crystal, system, method, average outward displacement of the defect's nearest neighbors [Å], maximum atomic displacement in the host lattice [Å]
B1 FLi, "neutral vacancy on the Li sublattice (V(Li)), supercell of 32 atoms", PBE, 0.096, 0.096